compound & space group & case & functional & remark & result \\
\hline
TaMoSSe3 & P3m1 & neutral Ta interstitial, 48-atom cell & optB88-vdW & - & D(E) averaged from about 0.4 eV below to about 0.4 eV above E_F 0.341 states/eV per atom \\
Ti6AuGa5 & Immm & - & r2SCAN & - & theoretical band-gap energy 0.00 eV \\
La3Pt2CuIn3 & P-62m & (10-10) face, slab thickness = 13.3 Å & r2SCAN & - & D(E) averaged from about 0.2 eV below to about 0.2 eV above E_F 0.681 states/eV per atom \\
CuAu3In5Sn3 & Cm & - & r2SCAN & - & volume per atom 23.5 Å³/atom \\
SbAlO3 & R3m & - & r2SCAN & - & polycrystalline shear modulus in the Voigt-Reuss-Hill approximation 55.69 GPa; Young's modulus E in the Hill approximation 144.4 GPa; stiffness matrix element C11 282.4 GPa; stiffness matrix element C12 98.34 GPa; stiffness matrix element C13 20.53 GPa; stiffness matrix element C33 238.0 GPa \\
La2PdO2 & I4/mmm & (100) face, slab thickness = 3.9 Å & r2SCAN & - & theoretical band-gap energy 1.47 eV \\
ordered GaP0.8Sb0.2 & I-4 & point defect O_i^0, 30-atom cell, chemical potentials of the pure elements & SCAN & doubtful: it includes the strain energy of another functional's geometry & defect formation enthalpy ΔH_f -1.73 eV \\
V4AuSiC2 & P-6m2 & neutral V-on-Au antisite, 32-atom cell, from the pure elements & rMS-RPBEl & doubtful: it includes the strain energy of another functional's geometry & defect formation enthalpy ΔH_f 0.08 eV \\
scheelite-type neodymium arsenate & - & (001) face, slab thickness = 5.7 Å & r²SCAN+SOC & - & total magnetic moment per atom 0.50 μ_B/atom \\
Sb3Te2S & P-3m1 & P substituting for Sb (site 2 of 3), 1 in 18 & HISS & doubtful: the k-points may have missed a band edge, or a crossing of bands & theoretical E_LUMO − E_HOMO 0.158 eV \\
ordered Cu2Si0.5Ge0.5Se3 & Cm & - & HSE06 & - & density 5.351 g/cm3; average distance from each atom to its closest neighbor 2.342 Å; cell length a 6.803 Å; b-axis lattice constant 11.71 Å; c 6.454 Å; β (conventional cell) 90.25 deg \\
ScCoNiGe2 & I-4m2 & - & HSE06 & - & D(E) averaged from about 0.2 eV below to about 0.2 eV above E_F 0.312 states/eV per atom; spin polarization near the Fermi level 8.26 %; largest on-site spin moment 1.583 μ_B \\
BaMgS2 & Pnma & - & HISS & - & theoretical minimum direct energy gap 3.779 eV \\
LaAuCu2 & - & (11-20) film, about 9 Å thick (on the ordered crystal's own axes) & EV93 & - & work function Φ 3.16 eV \\
MgSc2Hf & P4/mmm & point defect Mg_Sc^0, calculated in a cell of 48 atoms & AM05 & - & D(E) averaged from about 0.4 eV below to about 0.4 eV above E_F 1.073 states/eV per atom \\
WRu2Zn & P4/mmm & (110) surface, 4.3 Å film & r2SCAN & - & work function Φ 4.83 eV \\
cesium tin fluoride & Pnma & (010) face, slab thickness = 6.8 Å & PET-MAD-S 1.6 (machine-learned potential) & - & surface energy 0.25 J m⁻² \\
ordered ZnSe0.5Te0.5 & P3m1 & point defect Cl_Te (site 3 of 4), 1/12 substitution & r2SCAN & - & cell length a 4.161 Å; c 27.28 Å; mean dopant–neighbour distance over the 4 closest atoms 2.600 Å; ΔV/V (per-atom volumes) -0.229 % \\
scandium(III) selenide & Fddd & point defect Te_Se (site 1 of 2), 1/24 substitution & r2SCAN & - & cell length a 7.737 Å; b-axis lattice constant 10.99 Å; c 23.14 Å; mean dopant–neighbour distance over the 4 closest atoms 2.874 Å; ΔV/V (per-atom volumes) 1.052 % \\
TiGa & I41/amd & (001) face, slab thickness = 9.6 Å & HSE06 & - & theoretical band-gap energy 0.00 eV \\
ZrTiAg & P4/nmm & (110) surface, 9.8 Å film & LDA & - & theoretical band-gap energy 0.00 eV \\
Cu2MoSe4 & P-42m & - & LDA & - & average electron effective mass 0.94 m_0 \\
La2Y2O & P4/mmm & point defect Gd_Y (14-fold site), 1/12 substitution & r2SCAN & doubtful: the cells may be in different spin or electronic states, so their differences needn't come from the stated change & substitutional energy 0.15 eV \\
Cd2SSe & I212121 & neutral S vacancy (site 1 of 2), 32-atom cell, from the pure elements & PBEsol & - & defect formation enthalpy ΔH_f 2.77 eV \\